Relaxed structures from a DFT study of one H2 molecule in amorphous Zr2Al2O7

They can include metastable forms, forms that only their symmetry keeps from distorting, and reference structures, such as a clean host or a free molecule. Many lattices were held, and may come from another functional. Learned potentials proposed many of the starting structures, and made any amorphous part.

A cell of the film with one added H2 (20 Al, 2 H, 70 O and 20 Zr atoms), relaxed in r2SCAN+rVV10:
112
Lattice="10.6867 0.0143 -0.0203 0.0135 10.9245 -0.0034 -0.0197 -0.003 10.4677" pbc="T T T"
H 7.076 5.79 0.038
O 8.642 0.439 0.122
Al 3.916 2.641 0.067
O 5.684 2.572 0.155
O 5.9 10.423 0.261
O 7.867 4.045 0.354
Zr 2.794 7.751 0.375
O 0.451 0.944 0.645
O 9.508 6.119 0.756
O 1.824 5.701 0.851
Al 9.558 4.278 1.101
O 2.856 2.982 1.458
O 5.039 4.554 1.536
O 1.99 10.019 1.572
Zr 5.416 6.503 1.673
O 7.682 9.632 1.74
O 4.44 8.329 1.82
Zr 6.816 3.067 1.914
Zr 8.814 7.856 1.882
O 10.111 9.516 1.968
Zr 9.148 0.486 2.099
O 8.992 2.777 2.147
Al 6.182 10.534 2.052
Zr 2.017 1.222 2.173
O 7.08 1.106 2.267
O 7.27 6.447 2.335
O 2.062 7.589 2.34
O 10.615 4.561 2.569
Al 1.085 5.978 2.576
Al 0.921 8.92 2.611
O 3.824 0.346 2.889
Zr 3.723 4.079 3.109
O 0.184 1.425 3.193
O 10.509 7.296 3.228
O 5.274 2.623 3.272
O 4.563 6.06 3.477
Zr 3.67 9.275 3.453
Al 10.245 3.113 3.595
O 5.822 9.809 3.616
O 7.169 4.318 3.7
O 2.599 2.405 3.882
O 2.119 5.253 3.88
O 8.053 7.959 3.954
O 1.589 9.478 4.115
O 8.658 10.659 4.114
Al 7.409 6.087 4.153
Zr 4.159 1.427 4.737
Al 7.285 9.529 4.703
O 9.039 2.487 4.894
Al 6.313 3.268 4.875
O 4.599 3.749 5.213
Al 4.49 6.576 5.159
Zr 9.791 7.69 5.222
O 4.049 8.25 5.153
Al 9.477 0.79 5.261
O 0.35 3.849 5.255
O 8.768 5.885 5.434
O 3.401 10.606 5.437
O 6.152 1.554 5.473
O 6.223 6.384 5.512
Al 1.669 5.193 5.647
O 0.558 0.675 5.743
Al 1.568 10.063 5.779
O 0.718 6.634 6.061
O 6.102 9.836 6.149
O 3.398 5.741 6.241
O 8.237 8.763 6.202
O 7.123 3.951 6.313
Zr 9.2 3.993 6.346
O 0.031 9.202 6.297
O 3.223 2.039 6.557
O 8.632 0.368 6.723
Al 4.216 9.473 6.693
Zr 1.254 2.21 6.871
Al 6.915 5.655 7.03
Zr 3.949 3.847 7.228
O 2.387 9.245 7.21
Zr 6.584 0.789 7.336
O 1.843 4.194 7.27
Al 6.755 8.615 7.37
Al 9.273 9.758 7.514
O 10.095 2.8 7.638
O 4.995 8.097 7.643
O 5.444 2.517 7.935
Zr 1.064 7.74 7.88
O 7.306 7.081 8.004
O 4.838 10.79 8.012
O 5.431 5.232 8.065
O 9.745 8.07 8.115
O 8.26 4.867 8.178
Al 4.438 6.701 8.538
O 7.496 9.879 8.476
O 1.319 1.427 8.679
O 7.854 1.944 8.659
O 0.158 5.903 8.683
O 10.353 10.58 8.75
O 2.659 6.625 8.806
Zr 6.781 3.505 9.091
Zr 8.972 6.606 9.235
O 3.332 3.765 9.314
Zr 9.918 1.618 9.39
Zr 1.48 4.707 9.6
Al 4.484 10.671 9.722
O 3.333 9.39 9.795
O 1.046 8.458 9.905
Zr 1.491 10.516 9.9
H 6.712 6.33 10.096
O 10.599 3.568 10.276
O 4.632 6.829 10.278
Al 7.608 9.894 10.303
O 3.34 0.947 10.399
O 8.244 8.2 10.374

A cell of the film with one added H2 (20 Al, 2 H, 70 O and 20 Zr atoms), relaxed in r2SCAN+rVV10:
112
Lattice="10.6867 0.0143 -0.0203 0.0135 10.9245 -0.0034 -0.0197 -0.003 10.4677" pbc="T T T"
Al 3.906 2.613 0.046
O 8.71 0.363 0.099
O 5.676 2.532 0.159
Zr 2.815 7.582 0.33
O 5.904 10.395 0.278
O 7.677 4.313 0.403
O 0.494 0.978 0.654
O 1.807 5.548 0.783
O 9.559 6.192 0.786
Al 9.413 4.374 1.131
O 2.845 2.945 1.442
O 4.995 4.522 1.534
Zr 5.46 6.451 1.664
O 7.711 9.658 1.75
O 1.998 10.041 1.667
O 4.391 8.221 1.84
Zr 6.759 3.08 1.906
Zr 8.805 7.872 1.898
O 10.137 9.518 1.941
Zr 9.143 0.483 2.088
O 8.923 2.8 2.073
Al 6.208 10.553 2.054
Zr 2.003 1.235 2.213
O 1.967 7.516 2.215
O 7.09 1.115 2.258
O 7.298 6.443 2.349
Al 1.036 5.931 2.481
O 10.51 4.582 2.589
Al 0.916 8.871 2.624
O 3.827 0.368 2.92
Zr 3.696 4.076 3.103
O 0.141 1.44 3.198
O 10.492 7.312 3.239
O 5.265 2.616 3.281
Zr 3.697 9.294 3.422
O 4.577 6.01 3.473
Al 10.178 3.111 3.561
O 5.834 9.806 3.597
O 7.153 4.32 3.694
O 2.071 5.245 3.821
O 2.58 2.413 3.899
O 8.044 7.977 3.962
O 1.615 9.38 4.14
O 8.685 10.656 4.124
Al 7.417 6.086 4.153
Al 7.303 9.537 4.707
Zr 4.144 1.444 4.778
O 9.006 2.491 4.852
Al 6.308 3.257 4.868
Al 4.517 6.574 5.132
O 4.122 8.255 5.102
O 4.59 3.719 5.223
Zr 9.804 7.705 5.206
Al 9.496 0.805 5.271
O 0.363 3.815 5.267
O 8.78 5.898 5.406
O 6.148 1.544 5.487
O 6.24 6.386 5.508
O 3.41 10.606 5.466
Al 1.673 5.213 5.598
O 0.587 0.659 5.771
Al 1.593 10.023 5.783
O 0.694 6.618 6.064
O 6.143 9.831 6.147
O 3.395 5.742 6.174
O 8.29 8.764 6.223
O 7.122 3.957 6.291
Zr 9.175 4.004 6.316
O 0.061 9.182 6.342
O 3.174 2.057 6.588
Al 4.271 9.42 6.646
O 8.642 0.371 6.734
Zr 1.195 2.31 6.85
Al 6.936 5.659 7.02
O 2.455 9.084 7.129
Zr 3.942 3.87 7.233
O 1.837 4.261 7.239
Zr 6.606 0.798 7.359
Al 6.819 8.619 7.378
O 9.939 2.664 7.511
Al 9.355 9.79 7.535
O 5.061 8.086 7.627
O 5.451 2.53 7.92
Zr 1.094 7.671 7.883
O 5.457 5.233 8.028
O 7.357 7.07 8.002
H 2.407 10.837 8.02
O 4.884 10.753 8.027
O 8.274 4.852 8.166
H 2.43 0.615 8.319
O 9.795 8.133 8.252
Al 4.512 6.704 8.539
O 7.553 9.883 8.489
O 0.18 5.86 8.698
O 10.575 10.747 8.664
O 7.826 1.969 8.756
O 2.73 6.631 8.785
O 1.267 2.251 8.874
Zr 6.742 3.546 9.115
O 3.419 3.809 9.315
Zr 8.986 6.592 9.256
Zr 9.908 1.708 9.422
Zr 1.403 4.453 9.525
Al 4.488 10.612 9.729
O 3.347 9.322 9.859
O 1.069 8.418 9.962
Zr 1.498 10.418 10.046
O 10.331 3.628 10.281
O 4.763 6.775 10.263
Al 7.603 9.859 10.309
O 3.337 0.908 10.371
O 8.098 8.115 10.409

A cell of the film with one added H2 (20 Al, 2 H, 70 O and 20 Zr atoms), relaxed in r2SCAN+rVV10:
112
Lattice="10.6867 0.0143 -0.0203 0.0135 10.9245 -0.0034 -0.0197 -0.003 10.4677" pbc="T T T"
O 8.665 0.467 0.133
Al 3.916 2.63 0.062
H 6.559 7.846 0.077
O 5.686 2.577 0.155
H 5.936 8.227 0.266
O 5.922 10.473 0.262
O 7.776 4.223 0.364
Zr 2.767 7.706 0.371
O 0.482 0.948 0.624
O 1.784 5.676 0.839
O 9.547 6.147 0.765
Al 9.515 4.316 1.093
O 2.863 2.969 1.461
O 5.042 4.526 1.584
O 1.987 10.012 1.562
Zr 5.407 6.483 1.678
O 7.677 9.625 1.72
O 4.406 8.295 1.801
Zr 6.795 3.094 1.908
Zr 8.843 7.865 1.889
O 10.111 9.547 2.022
Zr 9.144 0.506 2.112
O 8.959 2.81 2.101
Al 6.196 10.556 2.056
Zr 2.02 1.212 2.165
O 7.092 1.121 2.277
O 7.275 6.471 2.312
O 2.031 7.57 2.325
O 10.579 4.575 2.57
Al 1.061 5.971 2.569
Al 0.926 8.925 2.618
O 3.838 0.335 2.88
Zr 3.722 4.067 3.128
O 0.168 1.454 3.164
O 10.501 7.306 3.245
O 5.291 2.608 3.284
O 4.57 6.061 3.493
Zr 3.686 9.269 3.45
Al 10.224 3.128 3.584
O 5.827 9.797 3.607
O 7.16 4.34 3.707
O 2.603 2.385 3.887
O 2.11 5.24 3.862
O 8.049 7.959 3.967
O 1.621 9.487 4.107
O 8.637 10.664 4.128
Al 7.405 6.106 4.152
Zr 4.172 1.417 4.74
Al 7.276 9.523 4.718
O 9.021 2.489 4.878
Al 6.325 3.264 4.878
O 4.603 3.736 5.213
O 0.339 3.853 5.243
Al 4.5 6.58 5.172
Zr 9.781 7.692 5.244
O 4.053 8.252 5.164
Al 9.46 0.793 5.271
O 3.41 10.604 5.439
O 6.161 1.55 5.491
O 8.757 5.891 5.455
O 6.233 6.407 5.536
Al 1.671 5.19 5.634
O 0.553 0.686 5.716
Al 1.572 10.076 5.768
O 0.736 6.641 6.04
O 3.403 5.728 6.228
O 8.219 8.759 6.221
O 6.092 9.826 6.165
O 7.122 3.955 6.32
Zr 9.196 3.994 6.346
O 0.028 9.226 6.265
O 3.232 2.028 6.559
O 8.633 0.373 6.743
Al 4.218 9.472 6.706
Zr 1.259 2.21 6.849
Al 6.932 5.669 7.047
Zr 3.953 3.838 7.226
O 1.845 4.186 7.25
O 2.383 9.267 7.216
Zr 6.584 0.797 7.358
Al 6.748 8.609 7.399
Al 9.279 9.75 7.513
O 10.102 2.795 7.623
O 4.985 8.086 7.681
O 5.447 2.519 7.949
Zr 1.086 7.734 7.854
O 9.759 8.028 8.033
O 4.837 10.788 8.021
O 5.439 5.222 8.062
O 7.288 7.082 8.092
O 8.277 4.877 8.169
O 7.495 9.879 8.492
Al 4.431 6.667 8.558
O 1.319 1.418 8.657
O 7.864 1.97 8.683
O 0.165 5.887 8.663
O 2.642 6.613 8.766
O 10.358 10.559 8.752
Zr 6.784 3.537 9.099
Zr 9.015 6.61 9.243
O 3.319 3.748 9.307
Zr 9.935 1.616 9.377
Zr 1.465 4.685 9.592
Al 4.49 10.663 9.732
O 3.364 9.354 9.815
O 1.047 8.446 9.882
Zr 1.504 10.502 9.889
O 10.546 3.579 10.265
O 4.506 6.611 10.316
O 8.481 8.287 10.349
Al 7.661 9.92 10.308
O 3.338 0.936 10.393

A cell of the film with one added H2 (20 Al, 2 H, 70 O and 20 Zr atoms), relaxed in r2SCAN+rVV10:
112
Lattice="10.6867 0.0143 -0.0203 0.0135 10.9245 -0.0034 -0.0197 -0.003 10.4677" pbc="T T T"
O 7.913 8.06 -0.002
O 8.693 0.376 0.098
O 5.749 2.592 0.122
O 7.77 4.311 0.303
Zr 2.783 7.644 0.315
O 5.9 10.469 0.308
O 0.667 0.767 0.513
O 9.568 6.187 0.739
O 1.802 5.548 0.794
Al 9.489 4.35 1.034
H 0.782 2.71 1.218
O 3.187 2.901 1.492
O 5.143 4.594 1.573
Zr 5.484 6.537 1.638
H 1.176 3.16 1.667
O 4.349 8.258 1.765
O 7.677 9.697 1.774
Zr 6.826 3.121 1.883
Zr 8.79 7.876 1.894
O 10.147 9.488 1.937
O 8.969 2.786 1.982
Zr 9.111 0.432 2.096
Zr 2.05 1.209 2.118
Al 6.081 10.653 2.139
O 1.927 7.552 2.185
O 7.109 1.147 2.31
O 7.305 6.444 2.36
O 2.111 10.119 2.38
O 10.509 4.568 2.544
Al 1.013 5.94 2.496
Al 0.872 8.846 2.743
O 4.292 0.331 2.764
O 0.142 1.4 3.109
Zr 3.783 4.104 3.093
O 10.43 7.178 3.16
O 5.346 2.665 3.288
O 4.554 6.105 3.446
Zr 3.797 9.283 3.416
Al 10.181 3.077 3.503
O 5.885 9.592 3.598
O 7.232 4.323 3.705
O 2.618 2.327 3.828
O 2.085 5.233 3.806
O 8.115 7.955 3.969
O 8.643 10.607 4.139
Al 7.483 6.101 4.157
O 1.035 8.962 4.462
Zr 4.188 1.41 4.693
Al 7.308 9.453 4.735
O 9.002 2.468 4.817
Al 6.33 3.256 4.838
Al 4.49 6.594 5.135
O 4.593 3.715 5.192
O 0.356 3.805 5.192
Zr 9.928 7.778 5.153
O 3.967 8.252 5.181
Al 9.392 0.782 5.273
O 3.233 10.568 5.261
O 8.819 5.909 5.416
O 6.145 1.536 5.474
O 6.231 6.402 5.478
Al 1.663 5.214 5.591
O 0.472 0.609 5.694
Al 1.449 9.997 5.826
O 0.69 6.607 6.112
O 6.068 9.825 6.144
O 3.395 5.708 6.176
O 8.23 8.72 6.246
O 7.109 3.939 6.288
Zr 9.183 4.022 6.265
O 3.204 2.002 6.505
O 10.665 9.163 6.556
O 8.56 0.351 6.738
Zr 1.212 2.235 6.678
Al 4.146 9.465 6.681
Al 6.907 5.655 6.986
Zr 3.926 3.817 7.194
O 1.82 4.191 7.219
Zr 6.553 0.779 7.345
O 2.339 9.41 7.332
Al 6.705 8.598 7.382
O 10.047 2.755 7.515
O 4.93 8.094 7.634
Al 9.192 9.727 7.573
O 5.423 2.5 7.939
O 5.413 5.193 8.001
O 7.207 7.051 8.03
Zr 0.924 7.727 7.969
O 4.795 10.761 8.004
O 8.264 4.869 8.11
O 9.629 8.12 8.394
O 1.31 1.541 8.545
Al 4.448 6.661 8.514
O 7.443 9.862 8.511
O 7.849 1.955 8.679
O 0.096 5.923 8.696
O 10.366 10.643 8.653
O 2.644 6.604 8.781
Zr 6.786 3.545 9.049
Zr 9.893 1.604 9.309
O 3.32 3.755 9.28
Zr 8.835 6.567 9.293
Zr 1.434 4.666 9.488
Zr 1.609 10.599 9.534
Al 4.524 10.637 9.734
O 1.101 8.538 9.892
O 3.345 9.4 9.947
O 10.468 3.575 10.156
O 4.681 6.745 10.242
O 3.353 0.951 10.265
Al 3.973 2.613 10.444
Al 7.545 9.861 10.356

A cell of the film with one added H2 (20 Al, 2 H, 70 O and 20 Zr atoms), relaxed in r2SCAN+rVV10:
112
Lattice="10.6867 0.0143 -0.0203 0.0135 10.9245 -0.0034 -0.0197 -0.003 10.4677" pbc="T T T"
Al 3.993 2.684 0.031
O 8.808 0.265 0.103
O 5.753 2.642 0.136
O 7.911 8.004 0.061
H 7.92 1.843 0.212
H 8.199 2.541 0.272
O 7.81 4.5 0.31
Zr 2.879 7.677 0.342
O 5.988 10.504 0.328
O 0.742 0.799 0.499
O 1.912 5.661 0.815
O 9.684 6.223 0.796
Al 9.6 4.399 1.103
O 2.981 3.018 1.437
O 5.135 4.598 1.557
Zr 5.579 6.533 1.62
O 4.486 8.272 1.766
O 7.746 9.695 1.806
Zr 6.879 3.184 1.907
Zr 8.861 7.875 1.936
O 10.222 9.498 1.982
Zr 9.189 0.413 2.117
Zr 2.075 1.229 2.09
O 8.996 2.96 2.127
Al 6.158 10.679 2.163
O 7.201 1.178 2.296
O 2.078 7.607 2.269
O 7.382 6.446 2.403
O 2.175 10.152 2.431
O 0.065 4.529 2.536
Al 1.143 5.98 2.532
O 4.374 0.336 2.76
Al 0.951 8.859 2.786
O 0.224 1.488 3.027
Zr 3.8 4.125 3.089
O 10.531 7.183 3.18
O 5.372 2.687 3.26
Zr 3.874 9.276 3.415
Al 10.282 3.135 3.527
O 4.651 6.108 3.451
O 5.961 9.622 3.63
O 7.237 4.345 3.732
O 2.682 2.333 3.817
O 2.194 5.293 3.879
O 8.197 7.966 3.995
O 8.717 10.622 4.146
Al 7.533 6.11 4.191
O 1.064 8.976 4.506
Zr 4.232 1.405 4.679
Al 7.381 9.457 4.763
O 9.102 2.469 4.854
Al 6.35 3.276 4.852
Al 4.557 6.598 5.144
O 4.62 3.731 5.189
O 0.427 3.835 5.209
Zr 10.004 7.776 5.184
O 4.028 8.256 5.185
Al 9.451 0.782 5.306
O 3.297 10.565 5.278
O 8.901 5.891 5.405
O 6.19 1.55 5.461
O 6.298 6.424 5.514
Al 1.745 5.241 5.65
O 0.534 0.616 5.689
Al 1.504 10.001 5.866
O 3.49 5.743 6.245
O 0.754 6.616 6.167
O 6.136 9.821 6.168
O 7.156 3.952 6.291
Zr 9.233 4.019 6.286
O 8.296 8.698 6.274
O 3.263 2.002 6.505
O 0.037 9.133 6.631
O 8.617 0.308 6.743
Zr 1.281 2.256 6.67
Al 4.205 9.471 6.7
Al 6.954 5.65 7.019
Zr 3.993 3.815 7.208
O 1.896 4.197 7.231
Zr 6.607 0.774 7.331
Al 6.764 8.582 7.405
O 2.398 9.439 7.374
O 10.144 2.788 7.555
O 4.987 8.096 7.647
Al 9.244 9.706 7.615
O 5.482 2.506 7.943
O 5.479 5.18 8.036
Zr 0.957 7.718 8.034
O 4.855 10.778 8.027
O 8.321 4.852 8.121
O 7.269 7.038 8.061
O 1.388 1.542 8.54
Al 4.486 6.654 8.508
O 9.67 8.109 8.48
O 7.499 9.837 8.538
O 7.913 1.946 8.565
O 10.446 10.652 8.65
O 0.147 5.903 8.755
O 2.69 6.631 8.81
Zr 6.846 3.525 9.064
Zr 10.003 1.603 9.307
O 3.375 3.79 9.284
Zr 8.867 6.521 9.355
Zr 1.705 10.603 9.519
Zr 1.503 4.674 9.576
Al 4.604 10.692 9.766
O 1.18 8.571 9.938
O 3.433 9.442 9.973
O 4.741 6.758 10.239
O 3.421 0.99 10.322
O 10.576 3.553 10.266
Al 7.599 9.81 10.381

A cell of the film with one added H2 (20 Al, 2 H, 70 O and 20 Zr atoms), relaxed in r2SCAN+rVV10:
112
Lattice="10.9056 -0.0565 -0.1702 -0.058 10.5838 0.0321 -0.1712 0.032 10.5591" pbc="T T T"
O 9.138 2.93 -0.095
O 3.361 5.022 0.105
Zr 4.074 6.987 0.195
Al 2.321 9.45 0.183
O 6.017 6.26 0.278
Zr 9.941 5.356 0.375
O 6.132 3.682 0.49
O 0.628 4.025 0.683
O 4.087 9.046 0.726
O 9.195 0.01 1.036
O 8.779 7.034 1.024
Zr 6.94 10.128 1.222
O 2.341 6.923 1.357
Zr 4.921 2.117 1.468
Zr 10.479 2.468 1.451
O 7.403 1.79 1.679
Al 6.092 5.057 1.676
O 3.247 0.961 1.829
Zr 2.124 4.92 1.815
O 6.504 8.283 1.999
O 2.058 9.417 2.028
O 5.47 0.225 2.317
O 3.399 3.382 2.348
O 9.224 3.92 2.265
O 4.661 5.906 2.336
O 0.405 0.817 2.436
O 0.183 5.96 2.443
Al 3.842 9.826 2.466
Zr 1.185 7.849 2.794
O 10.302 8.753 2.841
Al 9.742 10.472 2.816
Zr 8.407 7.758 2.859
O 5.829 3.518 2.983
O 7.115 5.935 2.957
O 0.839 3.342 3.145
O 8.043 9.876 3.169
Al 5.542 7.198 3.333
Zr 2.11 1.524 3.412
Zr 7.627 2.582 3.545
O 4.182 8.366 3.592
O 9.463 1.492 3.783
O 2.612 5.575 3.819
Zr 10.352 4.623 3.924
O 3.334 0.022 4.243
Zr 4.221 4.274 4.196
O 9.327 6.587 4.283
O 6.929 7.871 4.513
O 6.712 1.207 4.705
O 3.272 2.558 4.747
O 8.424 4.103 4.716
O 1.583 8.008 4.777
O 5.395 5.889 4.96
O 0.968 0.85 5.248
Zr 7.522 5.902 5.237
Al 3.53 9.033 5.218
Zr 7.145 9.82 5.181
Al 10.389 1.7 5.331
O 0.588 5.819 5.431
Al 2.334 6.417 5.368
O 9.271 9.256 5.537
Zr 4.691 1.325 5.646
O 5.429 3.314 5.746
O 0.015 3.429 5.746
O 5.166 9.819 5.707
Zr 10.52 7.601 5.943
O 3.63 7.448 6.226
O 2.935 5.011 6.372
O 9.275 1.194 6.598
Al 1.753 0.491 6.812
O 9.014 6.423 6.753
O 2.435 9.472 6.783
O 7.061 4.762 7.001
Zr 4.93 5.825 7.113
O 3.282 1.312 7.209
Zr 0.958 4.639 7.212
O 7.467 9.698 7.225
Al 9.232 10.025 7.271
Al 6.215 3.175 7.424
O 6.352 7.211 7.383
O 5.708 1.442 7.477
O 0.923 6.728 7.615
O 10.604 8.856 7.621
O 0.683 1.435 7.901
Al 8.524 5.193 7.937
Al 3.263 8.262 7.885
O 9.988 4.158 8.029
Al 6.352 8.763 8.183
O 4.904 4.101 8.302
O 4.677 9.338 8.38
Zr 9.58 2.145 8.506
O 7.537 2.776 8.598
O 1.944 3.578 8.69
O 4.032 6.731 8.669
O 9.233 0.144 8.92
Zr 4.457 0.689 8.879
H 9.018 7.703 8.884
Al 0.545 7.891 9.087
H 8.854 8.327 9.256
Al 1.703 1.846 9.359
Al 3.555 3.949 9.393
O 2.296 8.204 9.415
O 8.152 5.706 9.55
O 2.485 0.244 9.563
O 6.872 8.737 9.904
O -0.071 6.542 10.032
O 3.625 2.338 10.114
O 5.98 1.06 10.308
O 0.172 1.575 10.36
Al 7.194 2.586 10.434
Al 7.309 7.077 10.369
Al 10.17 10.463 10.358
O 0.338 9.19 10.465

A cell of the film with one added H2 (20 Al, 2 H, 70 O and 20 Zr atoms), relaxed in r2SCAN+rVV10:
112
Lattice="10.9056 -0.0565 -0.1702 -0.058 10.5838 0.0321 -0.1712 0.032 10.5591" pbc="T T T"
Al 7.371 2.545 -0.074
O 9.125 3.014 -0.089
O 3.397 5.011 0.145
Zr 4.004 7.036 0.133
Zr 9.982 5.442 0.324
O 5.956 6.283 0.291
Al 2.351 9.563 0.274
O 6.183 3.712 0.545
O 0.653 4.102 0.614
O 4.119 9.087 0.775
O 9.134 0.022 0.998
O 8.741 6.998 1.017
Zr 6.928 10.08 1.213
Zr 10.518 2.535 1.398
O 2.34 6.914 1.378
Zr 4.987 2.105 1.531
O 7.381 1.802 1.701
Al 6.065 5.077 1.704
O 3.27 0.94 1.811
Zr 2.151 4.913 1.847
O 6.49 8.238 2.017
O 2.079 9.419 2.109
O 0.396 0.855 2.334
O 9.249 3.87 2.334
O 5.503 0.203 2.361
O 3.414 3.357 2.382
O 0.163 5.963 2.422
O 4.63 5.842 2.457
Al 3.876 9.822 2.51
O 10.294 8.754 2.736
Al 9.734 10.466 2.728
Zr 1.165 7.835 2.822
Zr 8.413 7.73 2.859
O 7.122 5.915 2.979
O 0.887 3.373 3.054
O 5.831 3.508 3.054
O 8.05 9.828 3.132
Zr 2.124 1.518 3.364
Al 5.544 7.18 3.377
Zr 7.672 2.63 3.534
O 4.191 8.361 3.63
O 9.418 1.39 3.733
Zr 10.397 4.655 3.945
O 2.476 5.561 3.916
O 3.395 0.05 4.25
Zr 4.191 4.312 4.228
O 9.39 6.586 4.289
O 6.957 7.868 4.534
O 6.738 1.254 4.71
O 8.495 4.12 4.749
O 3.206 2.568 4.775
O 1.315 7.849 4.818
O 5.411 5.895 4.991
O 0.945 0.728 5.131
Zr 7.181 9.853 5.137
Al 10.328 1.51 5.252
Zr 7.549 5.899 5.252
Al 3.667 9.055 5.259
O 0.05 3.208 5.527
Al 2.182 6.383 5.543
O 9.292 9.315 5.547
Zr 4.725 1.365 5.627
O 5.227 9.853 5.713
O 5.375 3.36 5.78
O 0.497 5.636 5.825
Zr 10.521 7.657 6.037
O 3.601 7.425 6.171
O 2.913 4.918 6.403
O 9.219 1.186 6.58
Al 1.831 0.53 6.65
O 2.496 9.532 6.683
O 8.982 6.491 6.759
Zr 1.123 3.999 7.048
O 7.12 4.742 6.991
Zr 4.903 5.847 7.123
O 3.314 1.334 7.183
O 7.393 9.682 7.194
Al 9.113 10.037 7.306
Al 6.201 3.214 7.435
O 6.31 7.181 7.441
O 5.727 1.472 7.473
O 1.276 7.387 7.493
O 0.73 1.603 7.674
Al 3.002 8.173 7.833
O 10.34 8.847 7.786
O 10.04 4.098 7.88
Al 8.6 5.218 7.895
Al 6.301 8.754 8.185
O 4.94 4.152 8.337
H 1.353 5.8 8.297
O 4.62 9.313 8.401
Zr 9.437 2.196 8.475
O 7.498 2.8 8.635
O 3.884 6.713 8.636
O 2.12 3.373 8.789
H 1.307 5.232 8.81
O 9.135 0.218 8.909
Zr 4.507 0.679 8.881
Al 0.54 8.081 9.125
Al 1.577 1.762 9.262
Al 3.678 3.884 9.506
O 8.186 5.721 9.502
O 2.493 0.323 9.581
O 2.31 8.295 9.553
O -0.124 6.671 9.927
O 6.967 8.688 9.851
O 0.084 1.608 10.236
O 3.957 2.309 10.204
O 6.113 0.969 10.284
Al 7.284 7.03 10.337
Al 10.083 10.502 10.321
O 0.357 9.332 10.493

A cell of the film with one added H2 (20 Al, 2 H, 70 O and 20 Zr atoms), relaxed in r2SCAN+rVV10:
112
Lattice="10.9056 -0.0565 -0.1702 -0.058 10.5838 0.0321 -0.1712 0.032 10.5591" pbc="T T T"
Al 7.33 2.448 -0.064
O 9.075 2.173 0.069
O 3.377 5.057 0.139
Zr 10.393 6.021 0.198
O 6.033 6.231 0.231
Zr 4.074 6.983 0.217
Al 2.512 9.596 0.189
O 6.164 3.668 0.573
H 0.602 10.345 0.596
O 0.596 4.421 0.68
O 4.17 9.129 0.775
O 8.737 7.008 1.063
O 8.835 9.952 1.098
Zr 10.618 2.648 1.254
O 2.21 6.956 1.253
Zr 6.731 10.196 1.421
Zr 4.859 2.211 1.559
O 7.246 1.73 1.79
Al 6.086 5.073 1.751
O 3.129 1.031 1.851
Zr 2.165 5 1.918
O 1.991 9.44 1.916
O 6.42 8.31 2.015
O 9.215 3.754 2.339
O 4.625 6.018 2.273
O 0.22 0.944 2.36
O 3.453 3.5 2.374
O 5.321 0.332 2.541
O 0.163 6.131 2.514
Al 3.741 9.906 2.564
Al 9.648 10.511 2.786
Zr 8.352 7.848 2.861
Zr 1.226 7.896 2.879
O 7.086 6.025 2.97
O 10.322 8.812 2.959
O 0.922 3.456 3.093
O 5.821 3.612 3.075
O 7.946 9.958 3.265
Al 5.511 7.238 3.375
Zr 1.983 1.546 3.463
Zr 7.69 2.658 3.557
O 4.105 8.401 3.601
O 2.59 5.783 3.846
O 9.372 1.411 3.946
Zr 10.32 4.634 3.95
O 3.197 0.008 4.239
Zr 4.147 4.363 4.307
O 9.283 6.66 4.294
O 6.885 7.958 4.525
O 3.262 2.56 4.704
O 8.398 4.203 4.739
O 6.695 1.352 4.808
O 1.527 8.095 4.849
O 5.418 5.918 4.941
Zr 7.121 9.947 5.199
O 0.939 0.875 5.253
Zr 7.542 6.02 5.338
Al 3.567 9.095 5.262
Al 10.349 1.72 5.422
O 0.561 5.821 5.481
Al 2.288 6.527 5.535
O 9.216 9.247 5.523
Zr 4.709 1.445 5.664
O 0.003 3.452 5.712
O 5.143 9.941 5.709
Zr 10.526 7.672 5.79
O 5.314 3.449 5.892
O 3.743 7.524 6.205
O 3.044 5.049 6.266
O 9.318 1.129 6.712
Al 1.806 0.533 6.781
O 9.199 6.296 6.794
O 2.521 9.547 6.813
O 7.131 4.756 7.029
Zr 4.903 5.791 7.071
O 3.316 1.383 7.23
O 6.42 7.153 7.223
O 7.451 9.729 7.223
Al 9.234 9.971 7.244
O 1.46 7.055 7.291
Zr 0.829 4.787 7.384
O 5.761 1.509 7.512
Al 6.271 3.232 7.533
O 10.551 8.747 7.558
O 0.745 1.365 7.909
Al 8.638 5.011 7.946
Al 3.152 8.195 7.862
O 9.987 3.862 7.951
Al 6.426 8.648 8.095
O 4.998 4.207 8.4
O 2.082 3.675 8.54
O 4.786 9.246 8.476
Zr 9.708 1.931 8.693
O 7.571 2.885 8.748
O 3.981 6.746 8.686
Al 0.59 7.741 8.825
Zr 4.536 0.645 8.852
O 9.268 10.485 8.99
O 0.257 6.005 9.109
Al 1.86 1.954 9.229
Al 3.611 4.017 9.409
O 2.581 0.313 9.538
O 2.161 8.348 9.48
O 8.477 5.642 9.579
O 7.433 8.451 9.624
O 3.685 2.394 10.092
O 10.424 8.059 10.13
Al 9.063 9.209 10.145
O 0.426 2.109 10.235
O 5.974 0.975 10.341
Al 7.397 6.816 10.325
H 0.412 10.354 10.401
